Simulation summary

Q: What does r2SCAN on HSE06 geometries give for the Ga–N complex (Ga_As–N_As) in zinc-blende GaAs (space group F-43m, #216) (0 charge state, spin-1, near-Cs symmetry) (remark: the ground state is unsure)?
A: The net spin on all the As atoms is 0.72 electrons, the net spin on all the Ga atoms is 1.28 electrons and the net spin on all the N atoms is 0.00 electrons.